Computed values

Q: What does PBEsol give for random substitution of iridium by tantalum in Ir [No. 225] (c = 5.8/100 per lattice site)?
A: The minimum interatomic distance r_min for Ta-Ta pairs is 2.88 Å, the minimum Ta–Ir nearest-neighbor distance is 2.61 Å and the minimum interatomic distance r_min for Ir-Ir pairs is 2.64 Å.

Q: What does PBEsol give for Ir48Ta12N40 with an amorphous structure (melt-and-quench method) (remark: some light atoms bonded to each other; its elements have begun to separate, so it may depend on the cell's size; not fully relaxed; a learned potential made the glass)?
A: The separation of the closest pair of Ta atoms is 2.99 Å, the d_min(Ta–N) is 1.86 Å, the d_min(Ta–Ir) is 2.57 Å, the separation of the closest pair of N atoms is 1.11 Å, the d_min(N–Ir) is 1.78 Å and the separation of the closest pair of Ir atoms is 2.47 Å.